{"formula": "initially clean Ge(100)-p(2×2) (asymmetric dimers) with 0.8 O/nm² added", "case": "recoil ejection of GeO from the surface, kick along the outward normal to the group GeO as a whole with ligands that it shared with its neighbours, which has 2 Ge-Ge and 1 O-Ge bonds to the surface and whose Ge lies 0.07 Å below the highest atom, 1.28 nm² cell at 0 K, one trajectory after a recoil of 5.461 eV", "xc": "r2SCAN molecular dynamics", "largest force drawing GeO back toward the surface [eV/Å]": 4.20, "upward displacement of the GeO at maximum restoring force [angstrom]": 0.840, "off-normal angle of the GeO trajectory as it gets clear of the surface [degrees]": 61, "translational kinetic energy of GeO parallel to the surface at the moment of escape [eV]": 1.09, "rovibrational kinetic energy of GeO as it clears the surface [eV]": 0.02, "kinetic energy in the slab upon escape of the GeO species [eV]": 0.34}